Computed values

Compound; System; Theory; Remark; C_Q (e²qQ/h) of ¹⁷O [MHz]
amorphous InGaZnO4 (cooled at 3 K/ps); "O atom (bonded to 2 In and 1 Ga; 2.57 Å from the defect) at an O vacancy (charge 0; the missing O was bonded to 3 In and 1 Zn; nearest metals In at 1.4 Å, In at 2.0 Å, In at 2.7 Å, Zn at 2.7 Å and Ga at 3.1 Å)"; HSE06 on r2SCAN geometries; "such values missed their lab check; a learned potential made the glass; it may ionize in a larger cell; the sign means little, as η is near 1"; 4.93